Calculations on a (11-20)-oriented CaAl2Si2-type BaMg<sub>2</sub>As<sub>2</sub> surface (P-3m1) (11.2 Å slab) with DFT-HSE06 yield a calculated minimum direct band gap of 1.764 eV.
Calculations on Mg<sub>In</sub> (next to 1 As and 3 Sb) in InAlAsSb (P3m1) (1 in every 8 substituted) with DFT-r2SCAN yield a substitutional energy of -0.25 eV.
Calculations on CrPd5Au6 (Immm) with DFT-r2SCAN (remark: not the ground state) yield a ΔH<sub>f</sub> of -0.13 eV/atom.
Calculations on the (010) surface of CaLa2ZrO6 (P21/c) (12.0 Å film) with DFT-r2SCAN yield a VBM depth below vacuum of 5.54 eV.